DFT results

With r2SCAN+rVV10, we obtain for the (100) face of tetragonal Zr2Si (dizirconium silicide) in #139 (slab thickness = 3.9 Å) a specific surface energy of 2.05 J m-2.
With r2SCAN, we obtain for a (10-10)-oriented hexagonal Ti2Cu3Si surface in #194 (slab thickness = 12.6 Å) a specific surface energy of 2.04 J m-2.
Calculations on a (10-10)-oriented trigonal MgPb2Se3 surface in #164 (slab thickness = 7.2 Å) with r2SCAN yield a specific surface energy of 0.43 J m-2.
With PET-OMat-S (machine-learned potential), we obtain for a (010)-oriented orthorhombic Ca2Zn3Ge surface in #26 (slab thickness = 7.7 Å) a specific surface energy of 0.80 J m-2.
Calculations on a (100)-oriented orthorhombic Mg2Ir2Al surface in #71 (slab thickness = 7.8 Å) with HSE12s (remark: doubtful: it includes the strain energy of another functional's geometry) yield a specific surface energy of 1.93 J m-2.
Calculations on a (11-20)-oriented rhombohedral Mg2YCu2Ge2 surface in #166 (slab thickness = 8.4 Å) with PBEsol yield a specific surface energy of 1.20 J m-2.
Calculations on a (001)-oriented GdFeO3-type BiRhO3 surface (slab thickness = 10.6 Å) with PBEsol yield a specific surface energy of 1.04 J m-2.
With LDA, we obtain for a (11-20)-oriented rhombohedral MgSc2Se surface in #166 (slab thickness = 3.6 Å) (remark: doubtful: it includes the strain energy of another functional's geometry) a specific surface energy of 1.10 J m-2.
With PBEsol, we obtain for a (0001)-oriented hexagonal Co3PtNi3 surface in #176 (slab thickness = 10.2 Å) a specific surface energy of 2.26 J m-2.
Calculations on the (001) face of tetragonal PaCl4 (protactinium tetrachloride) in #141 (slab thickness = 11.2 Å) with PBEsol yield a specific surface energy of 0.14 J m-2.
With MS-B86bl, we obtain for the (101) surface of Nb2Co2In in P4/mbm (8.4 Å film) (remark: doubtful: it includes the strain energy of another functional's geometry) a specific surface energy of 2.16 J m-2.
Calculations on a (100)-oriented orthorhombic MgCd2S3 surface in #36 (slab thickness = 18.4 Å) with PBEsol yield a specific surface energy of 0.42 J m-2.
Calculations on a (0001)-oriented rhombohedral CoPt2Al4 surface in #166 (slab thickness = 20.3 Å) with LDA (VWN) (remark: doubtful: it includes the strain energy of another functional's geometry) yield a specific surface energy of 1.55 J m-2.
Calculations on a (110)-oriented monoclinic Y6AsN2S2 surface in #12 (slab thickness = 15.9 Å) with MS-B86bl (remark: doubtful: it includes the strain energy of another functional's geometry) yield a specific surface energy of 0.96 J m-2.
Calculations on the (10-10) face of trigonal Ta2C (tantalum hemicarbide) in #162 (slab thickness = 12.4 Å) with r2SCAN yield a specific surface energy of 3.51 J m-2.
Calculations on a (110)-oriented tetragonal Ti3Rh2Pd surface in #123 (slab thickness = 8.2 Å) with PBEsol yield a specific surface energy of 2.07 J m-2.